DFT results

Compound & Space group & System & Functional & Atomic volume [Å³ per atom] \\
\hline
ZrMoZn4 & F-43m, #216 & biaxial ε∥ = +1%, (111) plane & PET-OMat-S (machine-learned potential) & 15.5 \\